CaIn2As2O7 (R32) by r2SCAN meta-GGA -> r2SCAN band gap without spin-orbit coupling 3.24 eV
V2CuAu (P4mm) by r2SCAN meta-GGA -> lightness (L*) 81, a* 0.00, yellowness (b*) 0.00, C*ab 0.00
Pb2ZnO2Br2 (C2/m) by r2SCAN+rVV10 -> energy above the convex hull 17 meV/atom, energy of cohesion 3.68 eV atom⁻¹, crystal density 7.51 g/cm^3, spin-orbit-corrected formation energy per atom -1.239 eV atom⁻¹
Hf6C5 (C2/m) by r2SCAN meta-GGA -> spectral reflectance R(λ) at 450 nm 43 %, spectral reflectance R(λ) at 550 nm 43 %, spectral reflectance R(λ) at 633 nm 43 %, spectral reflectance R(λ) at 650 nm 42 %
SrLaMgNbO6 (I-4) by r2SCAN meta-GGA -> abs(CQ) for La 93.5 MHz, highest nuclear quadrupole resonance frequency of lanthanum 20.0 MHz, main component Vzz of the EFG tensor at Mg -0.33 ×10²¹ V/m², quadrupole asymmetry parameter for magnesium 0.00, abs(CQ) for Mg 1.60 MHz, highest nuclear quadrupole resonance frequency of magnesium 0.479 MHz
Y3Sc3In2 (Pmmm) by r2SCAN meta-GGA -> density of states at the Fermi level 0.78 per eV per atom
Tl5Ca3Cl12 (P-62m) by r2SCAN+rVV10 -> lightness (L*) 35, a* -3, yellowness (b*) -5, C*ab 6
Sr5Bi2 (C2/c) by r2SCAN+rVV10 -> total spin magnetic moment with spin-orbit coupling 1.94 μB per formula unit
ScMgRh2 (Fm-3m) by r2SCAN meta-GGA -> avg. Bader charge (Sc) 1.57 e, avg. Bader charge (Mg) 1.58 e, avg. Bader charge (Rh) -1.58 e
Ba2Pd6InSn (C2/m) by r2SCAN meta-GGA -> Fermi-level DOS projected onto Ba 5d orbitals (per eV per Ba atom) 0.22, Fermi-level DOS projected onto Pd 4d orbitals (per eV per Pd atom) 0.18, Fermi-level DOS projected onto In 5s orbitals (per eV per In atom) 0.051, Fermi-level DOS projected onto In 5p orbitals (per eV per In atom) 0.45, Fermi-level DOS projected onto Sn 5s orbitals (per eV per Sn atom) 0.041, Fermi-level DOS projected onto Sn 5p orbitals (per eV per Sn atom) 0.64
K3LaEr2S6 (C2/m) by r2SCAN+rVV10 shifted to the HSE06 gap -> long-wavelength refractive index 2.15, high-frequency dielectric constant 4.61, real refractive index (589 nm) 2.24, long-wavelength birefringence 0.104, double refraction for 589 nm light 0.130, Abbe number Vd 16
magnesium bismuthide (Mg3Bi2) (R-3c) by r2SCAN+rVV10 -> nearest-neighbour bond length d(Mg–Bi) 2.90 Å
Hf5Ga3S (P63/mcm) by r2SCAN meta-GGA -> N(EF) with SOC 0.53 per eV per atom
LiLa(CO3)2 (C2/c) by r2SCAN meta-GGA -> bulk-to-shear modulus ratio 2.65, P-wave velocity VP 6.12 km s⁻¹, speed of sound (transverse waves) 3.07 km s⁻¹, average speed of sound 3.44 km s⁻¹, TD 456 K, minimum lattice thermal conductivity 1.4 W m-1 K-1
KMo2P3O14 (P21) by r2SCAN meta-GGA -> average atomic basin volume of potassium from Bader analysis 21.4 Å³, average atomic basin volume of molybdenum from Bader analysis 9.1 Å³, average atomic basin volume of phosphorus from Bader analysis 2.8 Å³, average atomic basin volume of oxygen from Bader analysis 16.9 Å³
Y2MgSnN (P4/mmm) by r2SCAN meta-GGA -> interband ε2 at 0.5 eV 26, interband ε2 at 0.75 eV 13, interband ε2 at 1 eV 9.1, interband ε2 at 1.25 eV 7.3, interband ε2 at 1.5 eV 6.9, interband ε2 at 2 eV 10
C8H6Br2O4 (P21/c) by HSE06 hybrid DFT -> calculated electronic band gap 2.09 eV
NaCd2GaTe4 (I-42m) by r2SCAN+rVV10 -> electron effective mass m* 0.15 mₑ
Na3Th2NpN6 (C2/m) by r2SCAN + SOC -> SOC-induced valence-band spin splitting 0.00 meV, linear-in-k valence-band spin-splitting parameter 0.00 eV Å, conduction-band spin splitting 0.00 meV, conduction-band spin-splitting coefficient α 0.00 eV Å
AgCu2SbSe4 (I-42m) by r2SCAN meta-GGA -> Fermi-level DOS projected onto Ag 4d orbitals (per eV per Ag atom) 0.016, Fermi-level DOS projected onto Cu 3d orbitals (per eV per Cu atom) 0.054, Fermi-level DOS projected onto Sb 5s orbitals (per eV per Sb atom) 0.021, Fermi-level DOS projected onto Sb 5p orbitals (per eV per Sb atom) 0.003, Fermi-level DOS projected onto Se 4p orbitals (per eV per Se atom) 0.056
Ca2PuO5 (C2/c) by r2SCAN+U -> energy above the convex hull 21 meV/atom, crystal density 5.60 g/cm^3
MgSb4Te7 (P-3m1) by r2SCAN+rVV10 -> electron eff. mass (ab plane) 0.38 mₑ, effective mass of electrons along the crystallographic c axis 1.2 mₑ
MgSn4Te5 (R-3m) by r2SCAN+rVV10 -> interband ε2 at 0.5 eV 1.8, interband ε2 at 0.75 eV 4.6, interband ε2 at 1 eV 12, interband ε2 at 1.25 eV 25, interband ε2 at 1.5 eV 50, interband ε2 at 2 eV 48
potassium μ-oxo-bis(pentachlororuthenate(IV)) (K4Ru2OCl10) (I4/mmm) by r2SCAN+rVV10 -> chlorine 3p occupation number per atom 5.5, band center ε_3p − E_VBM of occupied Cl states -2.38 eV